Simulation summary

Formula  Symmetry  Case  Method  Remark  Result
tetragonal Li3CuO3  P4_2/mnm  +3% isotropic strain within the (001) plane  PBE  doubtful  calculated direct band gap 1.237 eV
hexagonal MgCuO2  P-6m2  -  PBEsol  -  ρ 4.570 g/cm³; mean nearest-neighbour (NN) spacing 2.019 Å; lattice constant a 3.497 Å; c 4.112 Å; Cu-site bond length averaged over the 4 nearest neighbours 2.028 Å